First-principles data

[HSE06 hybrid DFT] SiO₂/Si₀.₇₅Ge₀.₂₅(001) strained to Si, Si atom (bonded to 3 Si at 2.35 to 2.41 Å; 0.0 Å from the defect's centre; 0.9 Å into the Si0.75Ge0.25 from the interface) at a Si dangling bond (backed by three Si) (charge 0; spin moment 1 μB; 0.8 Å into the Si0.75Ge0.25 from the interface) in a stack (remark: one small model of the interface; the alloy is an ordered stand-in): IAO atomic charge of silicon in the electronic ground state = -0.02 e
[r2SCAN meta-GGA] Si₂N₂O, silicon recoil atom, sinoite-type, c < b < a setting, N_3O_1 site, 200-atom supercell, 0 K, PKA direction ~3° from [1̄00], 15° from a nearest-neighbour bond direction, impact parameter 0.2 Å to the Si atom 3.1 Å ahead, one run with a 27.1 eV PKA (remark: not checked against measurements): stored energy of the relaxed damage = 8.58 eV
[r2SCAN meta-GGA] amorphous mixed oxide of indium, gallium and zinc in the atomic proportions 1:1:2, Zn atom (bonded to 4 O; 3.81 Å from the defect) at an O vacancy (charge +2; the missing O was bonded to 1 Ga and 3 Zn; nearest metals Zn at 1.7 Å, Zn at 2.4 Å, Ga at 2.4 Å, Zn at 3.0 Å and Ga at 3.3 Å) (remark: not checked against measurements; a learned potential made the glass; includes a lasting rearrangement of the glass; without the cell's charged background, about 0.2 eV higher per unit of positive charge; with the core hole its sign may differ): Zn 1s binding energy shift in the initial-state approximation, relative to the Zn mean in the pristine film = 0.10 eV, change in the atom's initial-state Zn 1s binding energy on introducing the defect = -0.42 eV
[RPBE//r²SCAN+rVV10] HfF4(100) with one added HfF4 unit, reaction Hf* + 4 F* + 3 HI(g) → HfFI3(g) + 3 HF(g) at the added Hf atom (originally bonded to 6 F), 1.52 nm² cell (remark: r2SCAN+rVV10 missed its lab check on which materials etch): net reaction energy per atom removed = 0.97 eV
[r²SCAN+rVV10] (101) surface of α-cristobalite SiO₂ with 4.9 Q³ silanols per nm², reaction Ge-O-H* + GaMe3 → Ge-O-GaMe2* + CH4 (next cycle's ligand exchange; following O-H* + GeCl4 → O-GeCl3* + HCl and then O-GeCl3* + H2O → O-GeCl2(OH)* + HCl and then O-GeCl2(OH)* + H2O → O-GeCl(OH)2* + HCl and then O-GeCl(OH)2* + H2O → O-Ge(OH)3* + HCl; the grafted Ge is bonded to one O of the surface), simulation cell of area 1.63 nm²: highest occupied level of the slab relative to the vacuum level before the reaction = -8.07 eV, E_LUMO of the slab vs. vacuum (before the step) = -1.61 eV, change in outward dipole moment per cell from the initial surface to the transition state = -0.02 e Å
[ωB97X-D3(BJ)] metathesis reaction SiH₂(OCH₃)₂ + AlH₃ → SiH₃OCH₃ + AlH₂(CH₃O) in the gas phase: length of the first reactant's silicon–oxygen bond undergoing reaction = 1.64 Å, MBO of the reacting Si–O bond in reactant 1 = 1.16, Hirshfeld charge of Si in the first reactant = 0.44 e, second reactant's reacting Al–H bond length = 1.59 Å, second-reactant Mayer bond order for the Al–H bond that undergoes reaction = 0.95, Hirshfeld charge of the aluminum atom in the second reactant = 0.49 e
[r2SCAN meta-GGA] Ge (#227), ordered alloy formed by replacing 1 out of every 16 Ge atoms with Si, charge-neutral Ge₁₅Si cell with F4̄3m symmetry: average lattice parameter a referred to the host unit cell = 5.663 Å
[r²SCAN+rVV10] Nb(110) surface carrying 9.8 adsorbed oxygen atoms per nm², with no termination before adsorption, cell area 0.92 nm²: N_broken (back bonds, per cell) = 0
[B3LYP-D4/C-PCM] B–O bond cleavage in B(OH)₂-OSi(OH)₃ (a borosilicate glass cluster model) by HF in aqueous solution, plus 2 explicit H2O, etchant conc. 1 M, proceeding associatively (remark: this method missed its lab check): increase in Gibbs energy at 25 °C across the pair of points setting the barrier in ωB97M-V = 54.5 kJ/mol
[optB88-vdW//rev-vdW-DF2] *CH₃CH(CH₃)NCHCH₃ → *CH₃CH(CH₃)NCCH₃ + *H on Ni₂Al₃(101̄1) (Al-terminated) (remark: the same calculation in rev-vdW-DF2 missed its lab check): transition-state energy relative to the adsorbed reactant = 0.51 eV, E_TS relative to the gas-phase reactant = -1.85 eV
[LDA on r²SCAN+rVV10 geometries] Ir/o-Hf₀.₅Zr₀.₅O₂/Ir stack in short circuit ((001)-oriented Pca2_1 film, (110)-oriented metal), monodomain ordered-alloy ferroelectric 8 cation layers thick, fcc Ir constrained to its in-plane lattice, abrupt interfaces, polarization with respect to Fm-3m fluorite (remark: not checked against measurements): E_⊥ in the film (normal to the film plane, negative if opposing P) = 2.0 MV/cm
[HSE06 hybrid DFT] interstitial O near the interface of HfO2/SiO2 on Si0.75Ge0.25(001) strained to Si, 0.9 Å into the amorphous SiO2 from interface 1, the upper (001) face of Si0.75Ge0.25 against SiO2, bonded to 2 Si at charge 0, bonded to 2 Si at charge -2 (remark: one site in one model; one charge is only metastable; its rebonding leaves an atom further out short of a bond; the defect moves or rebonds away from this site; not converged with the cell's size; its depth differs with its charge; this method missed its lab check): (0/-2) charge transition level above the VBM of Si₀.₇₅Ge₀.₂₅ = -0.49 eV, CTL (0/-2) depth below the Si₀.₇₅Ge₀.₂₅ CBM = 1.40 eV, trap energy E_T − E_V for the 0/-2 transition, with respect to the a-SiO₂ valence band = 3.67 eV, (0/-2) charge transition level below the CBM of amorphous SiO₂ = 3.81 eV, trap energy E_T − E_V for the 0/-2 transition, with respect to the a-HfO₂ valence band = 2.97 eV, (0/-2) charge transition level below the CBM of amorphous HfO₂ = 2.59 eV